{"compound": "ZnInAsTe", "space_group": "R3m", "method": "PET-OMAD-S (machine-learned potential)", "formation energy [eV/atom]": -0.29}
{"compound": "WSi", "space_group": "P2₁3", "method": "HSE12s", "calculated band gap [eV]": 0.00}
{"compound": "LaZn₂GaGe", "space_group": "Imm2", "method": "DFT (PBEsol)", "density of states within about 0.2 eV of the Fermi level [states/eV per atom]": 0.283, "shear modulus (Hill average) [GPa]": 41.13, "Young's modulus (Hill average) [GPa]": 105.5, "Drude plasma energy (mean over directions) [eV]": 3.333, "resistivity times mean free path, ρλ (mean over directions) [10⁻¹⁶ Ω m²]": 27.58, "Poisson's ratio (Hill average)": 0.283}
{"compound": "Mg2CdO3", "space_group": "P-3m1", "method": "mBEEF", "volume [Å³/atom]": 10.6}
{"compound": "ScBiO4", "space_group": "C2/c", "method": "DFT-LDA", "electron effective mass [m_e]": 0.35}
{"compound": "Cd₂SnSiP₄", "space_group": "I4̄", "method": "TM", "remark": "doubtful: it includes the strain energy of another functional's geometry", "formation energy [eV/atom]": -0.10}
{"compound": "TiRuRh₂", "space_group": "P4/mmm", "method": "LAK", "volume [Å³/atom]": 14.6}
{"compound": "In₂NbVO₈", "space_group": "P2", "method": "LAK", "remark": "doubtful: it includes the strain energy of another functional's geometry", "formation energy [eV/atom]": -2.44}
{"compound": "Heusler MnIr₂Al", "space_group": "Fm3̄m", "method": "r²SCAN+rVV10", "volume [Å³/atom]": 13.6}
{"compound": "HfTa₃Nb₂Au₂", "space_group": "I4mm", "method": "PET-OMat-S (machine-learned potential)", "formation energy [eV/atom]": -0.12}
{"compound": "RhPSe", "space_group": "P213", "method": "HSEsol+SOC", "calculated band gap [eV]": 1.87}
{"compound": "VNb₂C₂", "space_group": "Immm", "method": "DFT (r2SCAN)", "lowest optical phonon at the zone centre (negative if imaginary) [cm⁻¹]": 193.0}
{"compound": "NbNi₅", "space_group": "F4̄3m", "method": "r²SCAN+rVV10", "volume [Å³/atom]": 11.6}
{"compound": "Al2SbAs", "space_group": "P-4m2", "system": "3 + 3 superlattice", "method": "DFT (PBEsol)", "calculated band gap [eV]": 0.81}
{"compound": "RhCu₂Zn₄", "space_group": "I4/mmm", "method": "hybrid DFT (HSE06)", "remark": "doubtful: it includes the strain energy of another functional's geometry", "formation energy [eV/atom]": -0.27}
{"compound": "L12 Pt3In", "space_group": "Pm-3m", "method": "DFT-LDA", "density of states within about 0.4 eV of the Fermi level [states/eV per atom]": 0.657}